Sr3ZnCoO6 [C2/c], (100) surface, ending in O over SrZn, from the bulk band edges
functional: r2SCAN+U
electron affinity: 3.61 eV

(20-1)-oriented monoclinic Mg2VN3 surface [No. 15], Mg2VN3-terminated, with Mg2VN3 beneath, from the bulk band edges
functional: HSE06
electron affinity: 3.43 eV

(11-20)-oriented trigonal Cd2SeS surface [No. 156], Cd2SeS-terminated, with Cd2SeS beneath, from the bulk band edges
functional: r2SCAN+rVV10
electron affinity: 4.80 eV

Ba3Fe2PtO9 [P63mc], (10-10) surface, ending in half a plane of Ba2Fe2 over O, from the bulk band edges
functional: HSE06
electron affinity: 3.12 eV